First-principles data

[r2SCAN] RuIr3Ni2Si3 (space group No. 156), [0001] axis strained uniaxially by -2%: lattice constant a = 3.876 Å, lattice constant c = 9.771 Å, density = 11.48 g/cm³, mean distance to the nearest neighbour = 2.349 Å, shortest distance from Si to its first shell of neighbours = 2.239 Å, longest distance from Si to its first shell of neighbours = 2.657 Å
[optB88-vdW] Pb4S3Se (space group R-3m), -2% biaxial strain in the (0001) plane: volume = 27.7 Å³/atom
[PBEsol] Nb2ZrRe (space group No. 10): mean distance from the Zr site to its 8 nearest neighbours = 2.853 Å
[PBE] GeO2 (space group C2/c): mean electron mass = 0.48 m_e
[rev-vdW-DF2] ordered GeS0.25Se0.75 (space group No. 26), [100] axis strained uniaxially by -2%: volume = 22.8 Å³/atom
[PW91] K5AgSe3 (space group No. 189): energy of formation = -0.88 eV/atom
[LDA] BiTeCl (space group P63mc), +1% biaxial strain in the (0001) plane: volume = 30.7 Å³/atom
[HSE06] SiC (space group No. 187), ε = +2% along [1-100], all other strain components zero: theoretical band gap = 2.41 eV; vs experimental value: unstrained SiC (2H, P63mc): band gap = 3.33 eV (indirect, exciton gap)
[PBEsol] InBSeF4 (space group No. 216): volume = 13.4 Å³/atom
[MACE-MPA-0 (machine-learned potential)] MoCo4Ni3 (space group P-4m2): bulk modulus = 215 GPa
[PBE+D3(BJ)] NaAsSe2 (space group No. 166): bulk modulus = 47 GPa
[PBE+U] RbAgNiO2 (space group No. 66): energy of formation = -0.85 eV/atom
[LDA] ordered W0.5Mo0.5Se2 (space group No. 187): lowest optical phonon at the zone centre (negative if imaginary) = 27.06 cm⁻¹
[LDA] ZrGeO4 (space group No. 125) (remark: doubtful): hole mass (harmonic mean over directions) = 2.043 m_e
[PBE] ZrReFe (space group No. 38): net moment = 0.58 μB/atom
[GFN1-xTB (tight binding)] ordered Si0.5Ge0.25Sn0.25 (space group No. 25), shear strain of +3% between the [100] and [001] directions (remark: without LO-TO splitting): top optical phonon = 458 cm-1
[MACE-MPA-0 (machine-learned potential)] AuIn4 (space group No. 68), (001) biaxial strain, ε = -1.5%: volume = 25.4 Å³/atom
[Tersoff (force field)] ordered Ge0.125Si0.875 (space group No. 38), [001] axis strained uniaxially by -0.5%: energy relative to the unstrained cell = 0.150 meV/atom, uniaxial stress, positive in tension = -0.473 GPa
[PET-OMat-S (machine-learned potential)] AuCuSn2 (space group No. 156): volume = 21.6 Å³/atom
[LDA] InPbTe (space group No. 166): energy of formation = -0.10 eV/atom
[PBE] Ba2PSbO6 (space group Fm-3m) (remark: without LO-TO splitting): top optical phonon = 657 cm-1
[PW91] AgIn (space group No. 123), (001) biaxial strain, ε = +2.4%: density of states within about 0.2 eV of the Fermi level = 0.349 states/eV per atom, mean Fermi velocity = 11.51 10⁵ m/s
[PET-OMAD-S (machine-learned potential)] ordered Si0.5Sn0.5 (space group No. 164): lowest optical phonon at the zone centre (negative if imaginary) = 61.17 cm⁻¹
[LDA] SnReS2Se2 (space group No. 8) (remark: doubtful: it includes the strain energy of another functional's geometry): energy of formation = -0.25 eV/atom